First-principles data

[RPBE on rescaled r2SCAN geometries] molybdenum monophosphide in P-6m2, No. 187, freestanding 3.02-nm-thick (0001)-oriented thin film, 19 atomic layers thick, Mo-terminated top and bottom, top side covered with 5.5 ordered H adatoms per nm² (remark: not checked against measurements): E_ads per H atom (vs. ½ H2, negative = exothermic, ZPE excluded) = -0.66 eV